Q: What does r2SCAN+D3(BJ)-ATM give for a neutral Ge vacancy in a sheet of Ge2PtS2Te2 (35-atom cell) (remark: doubtful)?
A: The ionization potential is 5.19 eV.

Task: estimate the HISS result for a (110)-oriented surface of HfNbMn2 (space group Fm-3m) (6.5 Å slab).
Answer: density of states N(E) averaged over approximately EF ± 0.2 eV 0.551 states/eV per atom, spin polarisation in the vicinity of the Fermi level -32.56 % and largest single-site spin moment (m_max) 3.741 μB

Task: estimate the DFT-PBEsol result for Mg5Pd4Sn (space group P4/mmm).
Answer: density of states N(E) averaged over approximately EF ± 0.4 eV 0.306 states/eV per atom

Q: What does PET-OMat-S (machine-learned potential) give for Sc2Pt7RhIn6 (space group Pm)?
A: The Voigt–Reuss–Hill shear modulus is 18.09 GPa, the Young's modulus E in the Hill approximation is 51.95 GPa, the largest normal-mode wavenumber at the simulation cell's Brillouin-zone center is 223.1 cm^-1, the Voigt-Reuss-Hill Poisson ratio ν_VRH is 0.436, the polycrystalline P-wave velocity is 3.498 km s⁻¹ and the polycrystalline transverse sound velocity is 1.181 km s⁻¹.

Task: estimate the MACE-MPA-0 (machine-learned potential) result for a neutral Ti vacancy in TiRu3O8 (space group P2/m) (48-atom cell, from the pure elements).
Answer: E_f 8.44 eV

Task: estimate the HSE12 result for a (100)-oriented surface of Ag2Zn8Ga (space group C2/m) (13.4 Å slab).
Answer: density of states N(E) averaged over approximately EF ± 0.2 eV 0.238 states/eV per atom

Task: estimate the DFT-r2SCAN result for ordered CaGa1.5Al0.5 (space group Cm).
Answer: atomic volume 21.3 Å³ per atom

Task: estimate the DFT-PBEsol result for a (010)-oriented surface of ZnInGeAs3 (space group Cm) (4.1 Å slab).
Answer: electron affinity (EA) 3.92 eV

Q: What does DFT-r2SCAN give for a neutral Au-on-As antisite (AuAs) in ordered SrAuP0.5As0.5 (space group P-6m2) (vs. pure elements, 24 atoms/cell)?
A: The E_f is 1.33 eV.

Q: What does DFT-PBEsol give for a neutral vacant Ir site (VIr) (site 1 of 5) in ScHf3Ir12 (space group P4/mmm) (vs. pure elements, 32 atoms/cell)?
A: The E_f is 2.82 eV.

Q: What does revTPSS give for a Te atom occupying a Cl lattice site (TeCl) in KAuCl2 (space group P6_3/mmc) (1 out of 16)?
A: The net magnetic moment of the simulation cell (spin only) is 1 μB and the largest single-site spin moment (m_max) is 0.397 μB.

Task: estimate the SCAN+rVV10 result for a 2D slab of HBiSe2O6 (space group Cc) (thickness 1 layer) (remark: doubtful).
Answer: ionization potential 6.48 eV

Q: What does PET-OMat-S (machine-learned potential) give for PbCdSn2Te4 (space group C2/m)?
A: The formation energy is -0.32 eV per atom.

Q: What does DFT-r2SCAN give for a (101)-oriented surface of Pt3Ga (space group I4/mcm) (11.2 Å slab)?
A: The theoretical band gap is 0.00 eV.

Task: estimate the DFT-HSE06 result for Pd2Ni2GeTi (space group P4mm) (remark: doubtful: the average over energy may be far from the value at the Fermi level itself, and can even change the other way).
Answer: density of states N(E) averaged over approximately EF ± 0.4 eV 0.341 states/eV per atom

Task: estimate the PBEsol+DMFT result for Co3Ag4Cu5 (space group P3m1).
Answer: maximum dynamically screened moment of a d shell in the paramagnetic state 1.296 μB and max. d-shell μ_inst 1.753 μB